DFT results

[WC] rhombohedral Sc8C3N [R-3m], H_i^{0} center, 48-atom simulation cell, with respect to the elemental phases (remark: doubtful: it includes the strain energy of another functional's geometry): formation enthalpy = -1.27 eV
[DFT (r2SCAN)] monoclinic calcium monoaluminate (CaAl2O4) [P2_1/m]: electron effective mass m* = 1.35 m_e
[EAM (force field)] tetragonal Ta2Mo3 [P4/mmm]: incompressibility = 227 GPa
[rVV10] orthorhombic stannous sulfide (SnS) [Cmc2_1], nanosheet, 2L: cleavage energy = 0.54 J/m^2
[HSE12s] trigonal Ti3GaCN [P-3m1], Va_Ti^{0} center (next to 3 N), calculated in a cell of 48 atoms: D(E) averaged from about 0.4 eV below to about 0.4 eV above E_F = 0.284 states/eV per atom
[DFT (LDA)] ZrSn3S7Se [Pm]: min. optical phonon freq. at Γ (imag. as negative) = 37.89 cm⁻¹
[rSCAN] rocksalt gallium monophosphide: calculated E_g = 0.00 eV; vs measured: GaP (phase not stated): band gap 2.26 eV (near room temperature)
[hybrid DFT (HSE06)] Pt4Ni4Ge5Si3 [Cm]: D(E) averaged from about 0.4 eV below to about 0.4 eV above E_F = 0.242 states/eV per atom
[rev-vdW-DF2] SnAsSe3 [R3m]: D(E) averaged from about 0.2 eV below to about 0.2 eV above E_F = 0.518 states/eV per atom
[DFT-PBEsol] monoclinic yttrium disulfide (YS2) [C2/m], (010) surface, 6.4 Å thick film: surface energy per unit area = 0.80 J/m^2
[PET-OMat-S (machine-learned potential)] SnSi3C [R3m]: VRH shear modulus G = 42.09 GPa, VRH Young's modulus = 108.1 GPa, elastic modulus C11 = 128.1 GPa, elastic modulus C12 = 44.01 GPa, elastic modulus C13 = 58.46 GPa, elastic modulus C33 = 194.1 GPa
[DFT (r2SCAN)] monoclinic AcLaS4 [Cm], (010) surface, 7.7 Å thick film: surface energy per unit area = 0.65 J/m^2
[optB86b-vdW] cubic Pd7Te [Fm-3m]: D(E) averaged from about 0.4 eV below to about 0.4 eV above E_F = 1.260 states/eV per atom
[DFT (r2SCAN)] rhombohedral VMo4 [R-3m], Zr_V center, substituted fraction x = 1/7: lattice parameter along the a axis = 4.429 Å, c-axis length = 13.55 Å, avg. dopant–NN distance (8 neighbors) = 2.773 Å, change in average atomic volume = 1.458 %
[SevenNet-0 (machine-learned potential)] ScAl2GaO6 [R3]: V/N = 9.8 A^3/atom
[DFT (r2SCAN)] trigonal Hf6MnAs2 [P31m], Va_Hf^{0} center (14-fold site), calculated in a cell of 27 atoms: D(E) averaged from about 0.4 eV below to about 0.4 eV above E_F = 0.658 states/eV per atom, DOS spin polarization near E_F = -3.18 %, net spin magnetic moment per cell = 5.795 Bohr magnetons, maximum local spin moment = 2.623 Bohr magnetons
[HISS] tetragonal CrPd4 [I4/m], (110) surface, 4.3 Å thick film (remark: not the ground state): calculated E_g = 0.00 eV
[AM05] tetragonal WPt9In2 [P4/mmm]: D(E) averaged from about 0.4 eV below to about 0.4 eV above E_F = 0.515 states/eV per atom
[DFT (r2SCAN)] PtTe5, slab model of the (100) surface, thickness ≈ 10 Å, S substituted for the outermost Te: D(E) averaged from about 0.2 eV below to about 0.2 eV above E_F = 0.380 states/eV per atom
[HSE12] monoclinic Ag2HgGeSe3Te [Cm], (010) surface, 4.2 Å thick film: calculated E_g = 2.76 eV
[DFT-PBEsol] monoclinic Nb5GaSb2 [C2/c], Sb_Ga^{0} center, 32-atom simulation cell, with respect to the elemental phases: formation enthalpy = 0.88 eV
[DFT (r2SCAN)] rhombohedral CaHgBr2 [R-3m], (11-20) surface, 10.4 Å thick film: electron affinity = 2.41 eV
[r2SCAN0] monoclinic RbNaPb2SbAs [Cm]: alloy formation enthalpy from the P3m1 parent compounds RbNaPb2As2 and RbNaPb2Sb2 = 9.242 meV/atom
[TPSSh] ScAgSnS4 [Imma]: calculated E_g = 0.77 eV